| Crystal | Symmetry | Functional | Mean atomic volume [A^3/atom] |
|---|---|---|---|
| NaTlNpTe3 | P21/m | r²SCAN+rVV10 | 33.6 |